Simulation summary

compound; space group; case; theory; remark; result
NiHfSi; Pnma, #62; structure optimized with r2SCAN, axes chosen so that c > a > b; r2SCAN+SOC + Boltzmann transport with a constant mean free path; "the same calculation in r2SCAN missed its lab check; a component's sign depends on the scattering that is assumed"; "ordinary Hall coefficient for B ∥ a and ωcτ ≪ 1 at 295 K (RH < 0 for electrons) -159 ×10⁻¹⁰ m³/C; ordinary Hall effect (OHE) coefficient in a weak b-axis magnetic field at 295 K (negative for electrons) 3.34 ×10⁻¹⁰ m³/C; low-field ordinary Hall coeff. (295 K, B ∥ c, n-type negative) 60.5 ×10⁻¹⁰ m³/C; orientationally averaged weak-field ordinary Hall coefficient at 295 K -31.8 ×10⁻¹⁰ m³/C"
Zr7P4; C2/m, #12; crystal structure from r²SCAN, cell edges b, c, a in order of increasing length; LAK + Boltzmann transport with a constant mean free path; "the same calculation in r2SCAN missed its lab check; the mean Hall coefficient's sign depends on the scattering that is assumed; so anisotropic that a polycrystal's value can lie far from the mean"; orientationally averaged weak-field ordinary Hall coefficient at 295 K -0.952 ×10⁻¹⁰ m³/C
V2HfH4; I41/a, #88; r2SCAN-relaxed structure; PBEsol + Boltzmann transport with a constant relaxation time; the same calculation in r2SCAN missed its lab check on Hall coefficients for a constant mean free path; "ordinary Hall coefficient for B ∥ a and ωcτ ≪ 1 at 295 K (RH < 0 for electrons) 0.756 ×10⁻¹⁰ m³/C; low-field ordinary Hall coeff. (295 K, B ∥ c, n-type negative) 0.130 ×10⁻¹⁰ m³/C; orientationally averaged weak-field ordinary Hall coefficient at 295 K 0.547 ×10⁻¹⁰ m³/C"
Ru2CaP2; I4/mmm, #139; r2SCAN-relaxed structure; PBEsol + Boltzmann transport with a constant mean free path; the same calculation in r2SCAN missed its lab check; "ordinary Hall coefficient for B ∥ a and ωcτ ≪ 1 at 295 K (RH < 0 for electrons) 2.17 ×10⁻¹⁰ m³/C; low-field ordinary Hall coeff. (295 K, B ∥ c, n-type negative) -3.50 ×10⁻¹⁰ m³/C; orientationally averaged weak-field ordinary Hall coefficient at 295 K 0.279 ×10⁻¹⁰ m³/C"
La2H5; I41/amd; r2SCAN structure; r2SCAN+SOC + Boltzmann transport with a constant relaxation time; "the same calculation in r2SCAN missed its lab check on Hall coefficients for a constant mean free path; the mean Hall coefficient's sign depends on the scattering that is assumed"; "ordinary Hall coefficient for B ∥ a and ωcτ ≪ 1 at 295 K (RH < 0 for electrons) -0.668 ×10⁻¹⁰ m³/C; low-field ordinary Hall coeff. (295 K, B ∥ c, n-type negative) 17.4 ×10⁻¹⁰ m³/C; orientationally averaged weak-field ordinary Hall coefficient at 295 K 5.34 ×10⁻¹⁰ m³/C"
TaIrSi; Pnma; r2SCAN structure, axes b < a < c; HSE06 + Boltzmann transport with a constant relaxation time; "the same calculation in r2SCAN missed its lab check on Hall coefficients for a constant mean free path; a component's sign depends on the scattering that is assumed"; "ordinary Hall coefficient for B ∥ a and ωcτ ≪ 1 at 295 K (RH < 0 for electrons) -8.02 ×10⁻¹⁰ m³/C; ordinary Hall effect (OHE) coefficient in a weak b-axis magnetic field at 295 K (negative for electrons) -1.60 ×10⁻¹⁰ m³/C; low-field ordinary Hall coeff. (295 K, B ∥ c, n-type negative) -21.8 ×10⁻¹⁰ m³/C; orientationally averaged weak-field ordinary Hall coefficient at 295 K -10.5 ×10⁻¹⁰ m³/C"
Bi3Ba4; I-43d, #220; r2SCAN-relaxed structure; LAK + Boltzmann transport with a constant relaxation time; "the same calculation in r2SCAN missed its lab check on Hall coefficients for a constant mean free path; without dispersion, so weakly bound layers or chains may lie too far apart"; normal Hall coefficient at 295 K (low field, negative for n-type conduction) 49.5 ×10⁻¹⁰ m³/C
CuNi2Ti; Pmmn, #59; r2SCAN-optimized geometry with lattice parameters a < c < b; PBEsol + Boltzmann transport with a constant mean free path; "the same calculation in r2SCAN missed its lab check; so anisotropic that a polycrystal's value can lie far from the mean"; "ordinary Hall coefficient for B ∥ a and ωcτ ≪ 1 at 295 K (RH < 0 for electrons) 2.02 ×10⁻¹⁰ m³/C; ordinary Hall effect (OHE) coefficient in a weak b-axis magnetic field at 295 K (negative for electrons) -0.224 ×10⁻¹⁰ m³/C; low-field ordinary Hall coeff. (295 K, B ∥ c, n-type negative) 0.745 ×10⁻¹⁰ m³/C; orientationally averaged weak-field ordinary Hall coefficient at 295 K 0.847 ×10⁻¹⁰ m³/C"
Bi3Sr2; Pnna, #52; r2SCAN-optimized geometry, lattice parameters a > b > c; LAK + Boltzmann transport with a constant mean free path; "the same calculation in r2SCAN missed its lab check; without dispersion, so weakly bound layers or chains may lie too far apart; so anisotropic that a polycrystal's value can lie far from the mean"; "ordinary Hall coefficient for B ∥ a and ωcτ ≪ 1 at 295 K (RH < 0 for electrons) 1.66 ×10⁻¹⁰ m³/C; ordinary Hall effect (OHE) coefficient in a weak b-axis magnetic field at 295 K (negative for electrons) -11.5 ×10⁻¹⁰ m³/C; low-field ordinary Hall coeff. (295 K, B ∥ c, n-type negative) -10.2 ×10⁻¹⁰ m³/C; orientationally averaged weak-field ordinary Hall coefficient at 295 K -6.71 ×10⁻¹⁰ m³/C"
GaMo2C MAX phase; -; -; r2SCAN + Boltzmann transport with electron-phonon scattering; "this method missed its lab check on Hall coefficients for a constant mean free path; so anisotropic that a polycrystal's value can lie far from the mean"; "ordinary Hall coefficient for B ∥ a and ωcτ ≪ 1 at 295 K (RH < 0 for electrons) 0.259 ×10⁻¹⁰ m³/C; low-field ordinary Hall coeff. (295 K, B ∥ c, n-type negative) 1.61 ×10⁻¹⁰ m³/C; orientationally averaged weak-field ordinary Hall coefficient at 295 K 0.709 ×10⁻¹⁰ m³/C; lattice-scattering-limited Hall mobility at 295 K based on averages over directions 2.2 cm2/V·s"
B19 CdMg; -; short axis b, intermediate axis a, long axis c; PBEsol + Boltzmann transport with electron-phonon scattering; the same calculation in r2SCAN missed its lab check on Hall coefficients for a constant mean free path; "ordinary Hall coefficient for B ∥ a and ωcτ ≪ 1 at 295 K (RH < 0 for electrons) 0.610 ×10⁻¹⁰ m³/C; ordinary Hall effect (OHE) coefficient in a weak b-axis magnetic field at 295 K (negative for electrons) 0.319 ×10⁻¹⁰ m³/C; low-field ordinary Hall coeff. (295 K, B ∥ c, n-type negative) 1.33 ×10⁻¹⁰ m³/C; orientationally averaged weak-field ordinary Hall coefficient at 295 K 0.753 ×10⁻¹⁰ m³/C; lattice-scattering-limited Hall mobility at 295 K based on averages over directions 12 cm2/V·s"
rock-salt LaSb; Fm-3m, #225; r2SCAN-relaxed structure; PBEsol + Boltzmann transport with a constant relaxation time; "the same calculation in r2SCAN missed its lab check on Hall coefficients for a constant mean free path; without dispersion, so weakly bound layers or chains may lie too far apart"; normal Hall coefficient at 295 K (low field, negative for n-type conduction) -61.7 ×10⁻¹⁰ m³/C
Ni4LuP2; P42/mnm, #136; r2SCAN-relaxed structure; HSE06 + Boltzmann transport with a constant relaxation time; the same calculation in r2SCAN missed its lab check on Hall coefficients for a constant mean free path; "ordinary Hall coefficient for B ∥ a and ωcτ ≪ 1 at 295 K (RH < 0 for electrons) 4.01 ×10⁻¹⁰ m³/C; low-field ordinary Hall coeff. (295 K, B ∥ c, n-type negative) 9.09 ×10⁻¹⁰ m³/C; orientationally averaged weak-field ordinary Hall coefficient at 295 K 5.70 ×10⁻¹⁰ m³/C"
Hf5Ge3; P63/mcm, #193; r2SCAN-relaxed structure; r2SCAN+SOC + Boltzmann transport with a constant mean free path; the same calculation in r2SCAN missed its lab check; "ordinary Hall coefficient for B ∥ a and ωcτ ≪ 1 at 295 K (RH < 0 for electrons) -1.29 ×10⁻¹⁰ m³/C; low-field ordinary Hall coeff. (295 K, B ∥ c, n-type negative) 8.21 ×10⁻¹⁰ m³/C; orientationally averaged weak-field ordinary Hall coefficient at 295 K 1.88 ×10⁻¹⁰ m³/C"
α-Ta2C; P-3m1; r2SCAN structure; r2SCAN + Boltzmann transport with a constant relaxation time; this method missed its lab check on Hall coefficients for a constant mean free path; "ordinary Hall coefficient for B ∥ a and ωcτ ≪ 1 at 295 K (RH < 0 for electrons) -24.3 ×10⁻¹⁰ m³/C; low-field ordinary Hall coeff. (295 K, B ∥ c, n-type negative) -16.6 ×10⁻¹⁰ m³/C; orientationally averaged weak-field ordinary Hall coefficient at 295 K -21.7 ×10⁻¹⁰ m³/C"
Ag3Sb; Pmmn, #59; r2SCAN-optimized geometry with lattice parameters a < c < b; PBEsol + Boltzmann transport with a constant mean free path; "the same calculation in r2SCAN missed its lab check; a component's sign depends on the scattering that is assumed"; "ordinary Hall coefficient for B ∥ a and ωcτ ≪ 1 at 295 K (RH < 0 for electrons) -6.31 ×10⁻¹⁰ m³/C; ordinary Hall effect (OHE) coefficient in a weak b-axis magnetic field at 295 K (negative for electrons) 0.015 ×10⁻¹⁰ m³/C; low-field ordinary Hall coeff. (295 K, B ∥ c, n-type negative) -0.230 ×10⁻¹⁰ m³/C; orientationally averaged weak-field ordinary Hall coefficient at 295 K -2.17 ×10⁻¹⁰ m³/C"
BiPdTe; P213; r2SCAN structure; PBEsol + Boltzmann transport with a constant relaxation time; "the same calculation in r2SCAN missed its lab check on Hall coefficients for a constant mean free path; without dispersion, so weakly bound layers or chains may lie too far apart; the mean Hall coefficient's sign depends on the scattering that is assumed"; normal Hall coefficient at 295 K (low field, negative for n-type conduction) -1.41 ×10⁻¹⁰ m³/C
Cu8Cs3Se6; C2/m, #12; crystal structure from r²SCAN, cell edges b, c, a in order of increasing length; r2SCAN + Boltzmann transport with a constant relaxation time; "this method missed its lab check on Hall coefficients for a constant mean free path; the mean Hall coefficient's sign depends on the scattering that is assumed; so anisotropic that a polycrystal's value can lie far from the mean"; orientationally averaged weak-field ordinary Hall coefficient at 295 K -1.58 ×10⁻¹⁰ m³/C
TlMgLi2; Fm-3m, #225; -; r2SCAN + Boltzmann transport with electron-phonon scattering; this method missed its lab check on Hall coefficients for a constant mean free path; "normal Hall coefficient at 295 K (low field, negative for n-type conduction) 1.32 ×10⁻¹⁰ m³/C; lattice-scattering-limited Hall mobility at 295 K 12 cm2/V·s"
Ni2B; I4/mcm, #140; r2SCAN-relaxed structure; PBEsol + Boltzmann transport with a constant mean free path; the same calculation in r2SCAN missed its lab check; "ordinary Hall coefficient for B ∥ a and ωcτ ≪ 1 at 295 K (RH < 0 for electrons) 1.18 ×10⁻¹⁰ m³/C; low-field ordinary Hall coeff. (295 K, B ∥ c, n-type negative) -1.11 ×10⁻¹⁰ m³/C; orientationally averaged weak-field ordinary Hall coefficient at 295 K 0.419 ×10⁻¹⁰ m³/C"
epsilon-ZrH2; I4/mmm, #139; -; PBEsol + Boltzmann transport with electron-phonon scattering; the same calculation in r2SCAN missed its lab check on Hall coefficients for a constant mean free path; "ordinary Hall coefficient for B ∥ a and ωcτ ≪ 1 at 295 K (RH < 0 for electrons) -5.43 ×10⁻¹⁰ m³/C; low-field ordinary Hall coeff. (295 K, B ∥ c, n-type negative) -12.9 ×10⁻¹⁰ m³/C; orientationally averaged weak-field ordinary Hall coefficient at 295 K -7.90 ×10⁻¹⁰ m³/C; lattice-scattering-limited Hall mobility at 295 K based on averages over directions 62 cm2/V·s"
Mg2Au; Pnma; r2SCAN structure, axes b < a < c; r2SCAN + Boltzmann transport with a constant mean free path; "this method missed its lab check; a component's sign depends on the scattering that is assumed; the bands' parts of the mean Hall coefficient nearly cancel, so unequal scattering could change even its sign"; "ordinary Hall coefficient for B ∥ a and ωcτ ≪ 1 at 295 K (RH < 0 for electrons) 0.171 ×10⁻¹⁰ m³/C; ordinary Hall effect (OHE) coefficient in a weak b-axis magnetic field at 295 K (negative for electrons) -0.239 ×10⁻¹⁰ m³/C; low-field ordinary Hall coeff. (295 K, B ∥ c, n-type negative) 1.18 ×10⁻¹⁰ m³/C; orientationally averaged weak-field ordinary Hall coefficient at 295 K 0.371 ×10⁻¹⁰ m³/C"
Sn3Ti2; Cmce, #64; r2SCAN-optimized geometry with lattice parameters a < c < b; LAK + Boltzmann transport with a constant mean free path; "the same calculation in r2SCAN missed its lab check; the mean Hall coefficient's sign depends on the scattering that is assumed; so anisotropic that a polycrystal's value can lie far from the mean"; "ordinary Hall coefficient for B ∥ a and ωcτ ≪ 1 at 295 K (RH < 0 for electrons) 10.5 ×10⁻¹⁰ m³/C; ordinary Hall effect (OHE) coefficient in a weak b-axis magnetic field at 295 K (negative for electrons) 6.47 ×10⁻¹⁰ m³/C; low-field ordinary Hall coeff. (295 K, B ∥ c, n-type negative) -4.75 ×10⁻¹⁰ m³/C; orientationally averaged weak-field ordinary Hall coefficient at 295 K 4.08 ×10⁻¹⁰ m³/C"
cubic Laves phase Pd2Sr; Fd-3m, #227; r2SCAN-relaxed structure; HSE06 + Boltzmann transport with a constant mean free path; "the same calculation in r2SCAN missed its lab check; the mean Hall coefficient's sign depends on the scattering that is assumed"; normal Hall coefficient at 295 K (low field, negative for n-type conduction) -16.4 ×10⁻¹⁰ m³/C